low-cristobalite SiO₂(101) (single-silanol coverage: 4.9 nm⁻²), band of the bend of OH bonded to Hf and Si (one mode per cell) at the reacting site before the step O-HfCl3* + tBuOH → O-HfCl2(OtBu)* + HCl (earlier: HfCl4 binds at O-H and loses Cl as HCl), 1.6 nm² per periodic cell
functional: DFT-PBEsol
remark: not checked against measurements; rough, from few k-points
IR intensity per cell summed over both in-plane directions: 89 km/mol

Ge(001)-2×1 surface without adsorbates, band of the antisymmetric C-H stretch of CH3 bonded to Si (2 modes per cell) at the reacting site after the step SiH3CH3(g) → SiH2CH3* + H* (at the two atoms of one dimer (bare Ge and bare Ge)), 2.6 nm² per periodic cell
functional: DFT-PBEsol
remark: not checked against measurements; the product may have lower forms; rough, from few k-points
IR intensity per cell summed over both in-plane directions: 3.8 km/mol

Si(110) surface with all other sites capped by H, band of the symmetric C-H stretch of CH3 bonded to Si (one mode per cell) at the reacting site before the step SiH2CH3* → SiH* + CH4(g) (at two bonded surface atoms (Si-SiH2CH3 and Si-H)), 1.3 nm² per periodic cell
functional: r²SCAN+rVV10
remark: not checked against measurements
infrared intensity per cell for polarization perpendicular to the surface: 2.7 km/mol

amorphous InGaZnO₄ slab bearing 6.9 OH per square nanometer of surface, band of the Ga-O stretch of O bonded to Ga and Si (one mode per cell) at the reacting site after the step O-SiH2(NHtBu)* + H2O → O-SiH2(OH)* + tBuNH2 (earlier: SiH2(NHtBu)2 binds at O-H and loses NHtBu as tBuNH2), 1.2 nm² per periodic cell
functional: rev-vdW-DF2
remark: not checked against measurements; one small patch, and a learned potential made the glass; the product may have lower forms
infrared intensity per cell for polarization perpendicular to the surface: 7.4 km/mol

pristine Au(111), band of the skeletal bend at N bonded to two Au and two C (mixed with the rock of CH3 bonded to N; the higher in wavenumber of 2 such; one mode per cell) at the reacting site after the step SiMe3(NMe2) → SiMe3* + NMe2*, 1.2 nm² per periodic cell
functional: r²SCAN+rVV10
remark: not checked against measurements; the real surface's full reconstruction is left out; the product may have lower forms
infrared intensity per cell for polarization perpendicular to the surface: 0.3 km/mol

aminated monoclinic HfO2(001), with 3.8 bridging NH2 and 3.8 bridging OH per nm², band of the scissor of NH2 bonded to two Hf (2 modes per cell) at the reacting site after the step N-H* + HfCl4 → N-HfCl3* + HCl, 1.1 nm² cell
functional: r²SCAN+rVV10
remark: not checked against measurements; the product may have lower forms
infrared intensity per cell for polarization perpendicular to the surface: 24 km/mol

β-Si₃N₄(0001) with 6.0 NH₂/nm² and 6.0 NH/nm², band of the Si-N stretch of NH2 bonded to Si (2 modes per cell) at the reacting site before the step N-H* + SiH3(NiPr2) → N-SiH3* + HNiPr2, 1.5 nm² per periodic cell
functional: DFT-PBEsol
remark: not checked against measurements; rough, from few k-points
IR intensity per cell summed over both in-plane directions: 210 km/mol

pristine Ru(0001), band of the Mo-Cl stretch of Cl bonded to Mo (mixed with the Ru-O stretch of O bonded to Mo and Ru; one mode per cell) at the reacting site before the step MoO2Cl* → MoO2* + Cl* (earlier: MoO2Cl2 dissociates at its bond to Cl), 1.0 nm² per periodic cell
functional: DFT-PBEsol
remark: not checked against measurements
infrared intensity per cell for polarization perpendicular to the surface: 13 km/mol

pristine Cu(111), band of the bend of CH bonded to two C and Cu (mixed with the bend of CH bonded to two C; the 2nd highest in wavenumber of 8 such; one mode per cell) at the reacting site after the step RuCp2 → Ru(C5H5)* + C5H5*, 0.9 nm² per periodic cell
functional: rev-vdW-DF2
remark: not checked against measurements; the product may have lower forms
infrared intensity per cell for polarization perpendicular to the surface: 0.0 km/mol

pristine m-ZrO₂(1̄11) surface, band of the symmetric Hf-O stretch of O bonded to Hf and two Zr (mixed with the skeletal bend at Zr bonded to seven O; one mode per cell) at the reacting site after the step HfCl3* → HfCl2* + Cl* (earlier: HfCl4 dissociates at its bond to Cl), 1.3 nm² per periodic cell
functional: r²SCAN+rVV10
remark: not checked against measurements; the product may have lower forms
infrared intensity per cell for polarization perpendicular to the surface: 100 km/mol

AlN(101̄0) slab with a single H adsorbed on every top-layer N and a single NH₂ on every top-layer Al, band of the symmetric N-H stretch of NH2 bonded to Al and Hf (one mode per cell) at the reacting site before the step N-H* + N-Hf(NH2)3* → (N)2Hf(NH2)2* + NH3 (earlier: HfCl4 binds at N-H and loses Cl as HCl, then NH3 replaces the grafted group's Cl with NH2, releasing HCl (three times)), 0.9 nm² per periodic cell
functional: DFT-PBEsol
remark: not checked against measurements; another conformer than in r2SCAN+rVV10; rough, from few k-points
IR intensity per cell summed over both in-plane directions: 3.9 km/mol

bare Ir(111), band of the umbrella of CH3 bonded to N (mixed with the antisymmetric deformation of CH3 bonded to N; 7 modes per cell) at the reacting site after the step Hf(NMe2)4 → Hf(NMe2)3* + NMe2*, 1.0 nm² cell
functional: r²SCAN+rVV10
remark: not checked against measurements; the product may have lower forms
infrared intensity per cell for polarization perpendicular to the surface: 2.1 km/mol

hydroxylated α-Al₂O₃(0001) (15.3 bridging OH/nm²), band of the O-H stretch of hydrogen-bonded OH bonded to two Al (the higher in wavenumber of 2 such; 2 modes per cell) at the reacting site after the step O-H* + MoOCl4 → O-MoOCl3* + HCl, 1.4 nm² per periodic cell
functional: DFT-PBEsol
remark: not checked against measurements; the product may have lower forms; rough, from few k-points
IR intensity per cell summed over both in-plane directions: 1300 km/mol

Si0.5Ge0.5(100)-(2×1), with one H on each dimer atom, band of the bend of GeH bonded to Ge and two Si (2 modes per cell) at the reacting site after the step Si-H* + Hf(NEtMe)4 → Si-Hf(NEtMe)3* + HNEtMe, 1.2 nm² cell
functional: DFT-PBEsol
remark: not checked against measurements; one random arrangement of the alloy; the product may have lower forms; rough, from few k-points
IR intensity per cell summed over both in-plane directions: 1100 km/mol

pristine Mo(110), band of the symmetric C-H stretch of CH3 bonded to C (2 modes per cell) at the reacting site after the step Ru(dmbd)(CO)3 → Ru(dmbd)(CO)2* + CO* (dmbd = 2,3-dimethylbutadiene), 1.1 nm² per periodic cell
functional: r²SCAN+rVV10
remark: not checked against measurements; the product may have lower forms
infrared intensity per cell for polarization perpendicular to the surface: 9.8 km/mol

otherwise clean Si0.75Ge0.25(001)-2×1, band of the bend of SiH bonded to three Si (2 modes per cell) at the reacting site before the step Cl* + H* → HCl(g) (at neighbouring atoms of two dimers in one row (Si-Cl and Si-H)), 2.4 nm² per periodic cell
functional: DFT-PBEsol
remark: not checked against measurements; rough, from few k-points
IR intensity per cell summed over both in-plane directions: 790 km/mol

TiN(111), with a full layer of O in the places of the next N, and H on one O in three, band of the symmetric Ti-O stretch of O bonded to three Ti (mixed with the symmetric Ti-O stretch of OH bonded to three Ti; the higher in wavenumber of 2 such; one mode per cell), 0.9 nm² cell
functional: r²SCAN+rVV10
remark: not checked against measurements; an idealized termination
infrared intensity per cell for polarization perpendicular to the surface: 100 km/mol